In4O3 (I4/mmm) / r²SCAN / enthalpy of formation -0.81 eV/atom
monoclinic ZrSnTeS2Se (Cm) / r2SCAN+rVV10 / volume 26.9 Å^3/atom
monoclinic ScSe2 (C2/m) / HSE / calculated bandgap 0.94 eV
monoclinic CaSbO3 (C2/m) / SevenNet-l3i5 (machine-learned potential) / minimum optical phonon frequency ω_min at the Γ point (imaginary modes negative) 50.42 1/cm
cubic FeCo4Pt (F-43m) / DFT-LDA / calculated bandgap 0.00 eV
hexagonal MgZr3C2 (P6_3/mmc) / PET-OMat-S (machine-learned potential) / volume 17.1 Å^3/atom
monoclinic PdNb2S6 (C2/m), +2% uniaxial strain along [010] / HSE06+D3(BJ) (remark: doubtful) / calculated bandgap 0.27 eV
orthorhombic ZrFe5B2 (Immm) / GGA-PBEsol / magnetic moment per atom 1.11 μ_B/atom